We ran r2SCAN ΔSCF with a full core hole on H2N–Si–Si–CH3 dimers at +1.5% strain and found that its left-atom Si 2p BE shift is 0.55 eV and its Si 2p XPS shift of the right-hand atom is 0.23 eV. When Sr3PO4N [C2/m] is calculated with an estimate of Eu²⁺'s light (r2SCAN+U ΔSCF and a learned potential's force constants), the predicted Stokes shift ΔS for Eu²⁺ is 0.28 eV and the estimated Eu²⁺ emission bandwidth at 300 K is 217 meV. When ScGa6AlO12 [R3] is calculated with r²SCAN, the volume per atom is 10 Å3/atom. We ran HSE06+D3 on Li2PdCl6 [R-3] and found that its volume per atom is 20 Å3/atom. When LaZnGa [P63mc] is calculated with r²SCAN, the formation energy from the elements is -0.6 eV/atom. We ran r²SCAN on PrCoAs2 [P21/m] and found that its volume per atom is 20 Å3/atom. When CsNi3Sn5 [P6/mmm] is calculated with PBE, the total magnetic moment per atom is 0.0 μB per atom. We ran r2SCAN+rVV10 on TlCuHfS3 [Cmcm] and found that its volume per atom is 21 Å3/atom. When LaMg2Pd [Cmcm] is calculated with r²SCAN, the formation energy from the elements is -0.5 eV/atom. When MgZrAl2 [P4/mmm] is calculated with r²SCAN, the theoretical band gap E_g is 0.0 eV. When NdRhIn5 [P4/mmm] is calculated with PBEsol, the theoretical density is 8.53 g/cm^3 and the density of states at the Fermi level is 0.28 per eV per atom. When Y2ZrSe5 [Pnma] is calculated with r²SCAN, the theoretical band gap E_g is 1.2 eV.